## otherwise H-terminated Si(110), band of the Ge-H stretch of GeH bonded to two Ge and two Si (one mode per cell) at the reacting site after the step GeH3* → GeH* + H2(g) (at two bonded surface atoms (Ge-GeH3 and Ge-H)), slab model with a cell area of 1.3 nm²
r²SCAN+rVV10 results
remark: the product may have lower forms
ω_harm: 2036 cm^-1
anharmonic frequency (Morse estimate): 1955 cm^-1
harmonic vibrational frequency upon H-to-D isotopic substitution: 1449 cm^-1

## gas-phase reaction RuCp(allyl)(CO) + H2 → Ru(allyl)H(CO) + CpH
r²SCAN-D4//PBE0-D3(BJ) results
remark: not checked against measurements
heat of reaction at 298 K (ΔH, negative if exothermic): 231.7 kJ mol⁻¹

## interstitial H near the interface of amorphous HfO2 on amorphous Al2O3, 4.5 Å into the amorphous HfO2 from interface 2, bonded to 1 O at charge +1, bonded to 2 Hf at charge -1, Fermi level at the VBM of amorphous HfO2, against H2 molecules
r²SCAN results
remark: one site in one model; not converged with the cell's size; not checked against measurements
E^f (q = -1): 3.05 eV

## NbBe₃ (No. 166), r2SCAN lattice parameters and atomic positions
LAK + Boltzmann transport with a constant mean free path results
remark: the same calculation in r2SCAN missed its lab check
ordinary Hall coefficient for B ∥ a and ω_cτ ≪ 1 at 295 K (R_H < 0 for electrons): -3.35 ×10⁻¹⁰ m³/C
normal Hall coefficient at 295 K in a weak magnetic field parallel to c (negative for n-type conduction): -3.51 ×10⁻¹⁰ m³/C
orientationally averaged weak-field ordinary Hall coefficient at 295 K: -3.41 ×10⁻¹⁰ m³/C

## an isolated pair of neutral P and Se atoms, lowest electronic state found, relative to the separate atoms
scalar-relativistic MP2 results
remark: not checked against measurements
interaction energy ΔE_int at 1.6 Å: 1.499 eV
interaction energy ΔE_int at 1.8 Å: -2.624 eV
interaction energy ΔE_int at 2 Å: -3.617 eV

## Al(CH₃) adlayer on the Mo(110) surface, periodic surface cell of 1.12 square nanometres
optB88-vdW//rev-vdW-DF2 results
remark: not checked against measurements; lies above a mixture of thinner and denser layers in rev-vdW-DF2
E_form per adsorbate (mean, 5.3 nm⁻², reference states Al(s), CH₄(g), H₂(g)): -0.92 eV

## wurtzite gallium nitride (No. 186), interstitial H, +1 charge state, 1 × 10²⁰ defects per cm³, excluding phonon scattering by free carriers
PBEsol (partly with r²SCAN force constants) + T-matrix and Boltzmann transport results
remark: the same calculation in r2SCAN missed its lab check on dopants that give free carriers; the defect's scattering is probably a little low; rough, as an atom is too loosely held to be harmonic
average rate of phonon scattering by defects at 1 THz: 1.3 ns⁻¹
average rate of phonon scattering by defects at 1.5 THz: 12 ns⁻¹
average rate of phonon scattering by defects at 2 THz: 120 ns⁻¹
average rate of phonon scattering by defects at 3 THz: 98 ns⁻¹
average rate of phonon scattering by defects at 4 THz: 59 ns⁻¹
average rate of phonon scattering by defects at 6 THz: 55 ns⁻¹

## bare alpha-Al₂O₃ (0001), surface Al atom (bonded to 3 O, and to N of the adsorbate; 0.3 Å above the adsorbate-free surface's top heavy atom) beside intact adsorbed NH3, at a coverage of 0.73/nm²
r²SCAN ΔSCF on r²SCAN+rVV10 geometries results
Al 2p3/2 chemical shift referenced to the substrate's own Al 2p3/2 line: -0.26 eV
initial-state term of ΔE_B(Al 2p3/2) relative to the substrate line: -0.72 eV
core-hole screening contribution to the Al 2p3/2 BE shift relative to the substrate signal: 0.46 eV

## amorphous SiO₂ with a methylated surface, used as a model of SiOCH, having 2.8 Si-CH₃ and 1.4 OH per square nanometer, PH3 adsorbed, 1.45 nm² periodic slab model
transition-state theory on HSE06-D3(BJ)//r²SCAN+rVV10 results
remark: not checked against measurements; one patch of a glass that a learned potential made; the slab may have a lower form
E_a(molecular desorption, 250 °C) in the Arrhenius rate law: 0.39 eV
log10(k_des/s⁻¹) for molecular desorption at 150 °C: 9.8
log10(k_des/s⁻¹) for molecular desorption at 250 °C: 10.7
log10(k_des/s⁻¹) for molecular desorption at 350 °C: 11.3
log10(k_des/s⁻¹) for molecular desorption at 450 °C: 11.7

## HfO₂:(Ta,N) in the polar Pca2₁ phase, 6.25% cation-site Ta and 3.12% anion-site N, cell relaxed to zero stress, single Hf₃₀Ta₂O₆₂N₂ SQS, all units switched together through Pbcm, oxygen penetrating the cation planes
HSE06 on r²SCAN+rVV10 geometries results
calculated VBM–CBM gap (at the transition state): 5.00 eV

## one Ru atom on a perfect, vacancy-free 1H-NbS₂ ML sheet (freestanding)
r²SCAN+rVV10 on rev-vdW-DF2 geometries results
remark: this method missed its lab check; noisy, as this method makes the sheet falsely magnetic
maximum binding energy over all sites, relative to the free atom (positive = bound): 5.51 eV
saddle-point energy for passing through, measured from the free-atom limit: -2.37 eV

## gas-phase reaction Al(CH3)2F → Al(CH2)F + CH4
r²SCAN+rVV10//PBE0-D3(BJ) results
remark: not checked against measurements
ΔH_rxn at 298 K: 297.7 kJ mol⁻¹